Compound & Space group & Theory & Calculated bandgap [eV] \\
\hline
Li$_{2}$Au$_{2}$Si & #12 & r2SCAN & 0.00 \\